Calculated properties

AuLiCuPSe4 in I-4 was studied in MACE-MPA-0 (machine-learned potential) (remark: doubtful: the cell and its end members may not have kept one structure), where its enthalpy of mixing ΔH_mix from the I-42m end members AuCu₂PSe₄ and AuLi₂PSe₄ equals -0.406 meV/atom.